Simulation summary

Formula  Space group  Functional  E above hull [meV per atom]  E_coh [eV atom⁻¹]  Volumetric mass density [g/cc]  Formation energy E_f calculated with spin–orbit coupling (SOC) [eV atom⁻¹]
HfFeH3  Cmcm  DFT-r2SCAN  34  3.93  10.16  -0.323